Computed values

one-shot HSE06 on r2SCAN+rVV10 orbitals and geometries gives a free-standing (-111) film of 5 cation layers cut from monoclinic (P21/c) ZrO2 (with 4 HF taken up on each face per 44 Å² cell) (remark: this method missed its lab check; sensitive to the arrangement of H; the k-mesh can miss a band edge) an IP (bulk VBM, average of both sides) of 7.47 eV. r2SCAN+rVV10 predicts that an unsupported 8-cation-layer HfO₂ (111) slab cleaved from the monoclinic P21/c phase (O → 2 F substitution, 4 per 49 Å² on each side) (remark: the same calculation in HSE06 missed its lab check; the k-mesh can miss a band edge) has an IP (bulk VBM, average of both sides) of 9.95 eV. r2SCAN+rVV10 gives a slab model of the tetragonal Hf₀.₅Zr₀.₅O₂ (110) surface (P42/nmc, free-standing, 6 cation layers) (indexed on a 3.6 × 3.6 × 5.2 Å cell, Hf and Zr in alternate planes, 2×1 cell, bare, held to its symmetry) (remark: not checked against measurements; keeps its phase only while its symmetry is held; the k-mesh can miss a band edge) an ionisation energy (mean of both faces) of 7.44 eV, an electron affinity E_vac − E_C (avg. of both sides) of 3.65 eV and a theoretical E_gap (counting any surface states) of 3.78 eV.